Computed values

Sc3GaAlN5 [I4mm] / PBEsol / shear modulus (Hill average): 156.6 GPa / Young's modulus (Hill average): 377.9 GPa / elastic constant C11: 445.1 GPa / elastic constant C12: 67.33 GPa / elastic constant C13: 132.2 GPa
tetragonal Mg<sub>4</sub>AuSn intermetallic [I422, No. 97] / PET-OMat-S (machine-learned potential) / shear modulus (Hill average): 10.78 GPa / Young's modulus (Hill average): 30.13 GPa / elastic constant C11: 64.48 GPa / elastic constant C12: 54.07 GPa / elastic constant C13: 32.59 GPa / elastic constant C33: 75.91 GPa
triclinic aluminum gallium selenide (Al<sub>3</sub>GaSe<sub>8</sub>) [P1, No. 1] / PET-OMat-S+D3(BJ) (machine-learned potential) / shear modulus (Hill average): 13.29 GPa / Young's modulus (Hill average): 33.34 GPa / highest zone-centre vibration of the computed cell: 433.6 cm⁻¹ / energy of mixing from GaSe2 and AlSe2 in the P-1 structure: 0.459 meV/atom / Poisson's ratio (Hill average): 0.255
tetragonal Mg<sub>2</sub>CoPtCu<sub>4</sub> intermetallic [I4/mmm, No. 139] / SevenNet-l3i5 (machine-learned potential) (remark: not the ground state) / shear modulus (Hill average): 48.09 GPa / Young's modulus (Hill average): 129.1 GPa / elastic constant C11: 218.5 GPa / elastic constant C12: 73.05 GPa / elastic constant C13: 120.4 GPa / elastic constant C33: 165.6 GPa
tetragonal Rb<sub>2</sub>TeO<sub>4</sub> [I4/mmm, No. 139] / MACE-MPA-0 (machine-learned potential) / shear modulus (Hill average): 33.43 GPa / Young's modulus (Hill average): 83.29 GPa / elastic constant C11: 137.5 GPa / elastic constant C12: 27.46 GPa / elastic constant C13: 21.60 GPa / elastic constant C33: 87.63 GPa
rhombohedral CdHg<sub>3</sub>S<sub>3</sub>Se [R3m, No. 160] / PET-OMAD-S (machine-learned potential) / shear modulus (Hill average): 14.70 GPa / Young's modulus (Hill average): 40.54 GPa / elastic constant C11: 80.99 GPa / elastic constant C12: 45.70 GPa / elastic constant C13: 40.56 GPa / elastic constant C33: 88.12 GPa
MgYPdGa [F-43m] / PET-MAD-S 1.6 (machine-learned potential) / shear modulus (Hill average): 21.72 GPa / Young's modulus (Hill average): 59.41 GPa / elastic constant C11: 99.99 GPa / elastic constant C12: 62.02 GPa / elastic constant C44: 23.77 GPa / Poisson's ratio (Hill average): 0.367
Sn3S2Se4 [Cm] / PET-OMat-S+D3(BJ) (machine-learned potential) / shear modulus (Hill average): 18.39 GPa / Young's modulus (Hill average): 46.81 GPa / Poisson's ratio (Hill average): 0.273
GaNbO4 [Pnc2] / PET-MAD-S 1.6 (machine-learned potential) / shear modulus (Hill average): 71.16 GPa / Young's modulus (Hill average): 190.2 GPa / energy relative to the C2/m structure: 12.52 meV/atom / Poisson's ratio (Hill average): 0.336 / longitudinal speed of sound in a polycrystal: 6.996 km/s / transverse speed of sound in a polycrystal: 3.475 km/s
rhombohedral ZnSb<sub>2</sub>S [R3m, No. 160] / PBEsol+D3 / shear modulus (Hill average): 18.14 GPa / Young's modulus (Hill average): 48.07 GPa / elastic constant C11: 89.07 GPa / elastic constant C12: 36.90 GPa / elastic constant C13: 26.99 GPa
trigonal SnSb<sub>4</sub>Te<sub>7</sub> [P-3m1, No. 164] / rVV10 / shear modulus (Hill average): 22.26 GPa / Young's modulus (Hill average): 55.55 GPa / elastic constant C11: 72.92 GPa / elastic constant C12: 18.61 GPa / elastic constant C13: 25.90 GPa / elastic constant C33: 47.65 GPa
CdHg6Te7 [R3m] / Stillinger-Weber (force field) / shear modulus (Hill average): 15.14 GPa / Young's modulus (Hill average): 40.59 GPa / elastic constant C11: 64.56 GPa / elastic constant C12: 32.38 GPa / elastic constant C13: 30.11 GPa / elastic constant C33: 66.73 GPa